First-principles data

Task: estimate the r2SCAN+U result for FeMoB2O6 (R-3).
Answer: E_f -2.29 eV/atom

Task: estimate the r2SCAN+rVV10 result for In2Ag2GeSe6 (Cc).
Answer: E_f -0.45 eV/atom

Q: What does r2SCAN give for ZnGeO3 (P3112)?
A: The E_f is -1.75 eV/atom.

Task: estimate the PBEsol result for Zr2ON2 (C2/c).
Answer: E_f -2.16 eV/atom

Task: estimate the r2SCAN result for LiSc2Nb6O11 (P-3m1).
Answer: E_f -2.77 eV/atom

Q: What does r2SCAN+rVV10 give for Mg30SiTe32 (Cm)?
A: The E_f is -0.96 eV/atom.

Q: What does r2SCAN give for Al6Re3ScB2 (P6/mmm)?
A: The E_f is -0.19 eV/atom.

Q: What does r2SCAN give for LiNi5Sn3 (P3m1)?
A: The E_f is -0.04 eV/atom.

Task: estimate the r2SCAN result for Be2Ni9Ge2As2 (Fmm2).
Answer: E_f -0.29 eV/atom

Q: What does r2SCAN give for W8VO25 (P2)?
A: The E_f is -2.33 eV/atom.

Task: estimate the r2SCAN result for Sr7MgBe13As14 (P3).
Answer: E_f -0.74 eV/atom

Q: What does r2SCAN give for Al2Ti4Po (P4/nmm)?
A: The E_f is -0.34 eV/atom.